Calculated properties

At the PBE+D3(BJ) level, SnZnO2 [I4mm] shows an energy of formation of -1.33 eV/atom.
According to GW (G0W0 from PBEsol), NbNaS2 [P63/mmc] has a calculated band gap of 0.96 eV.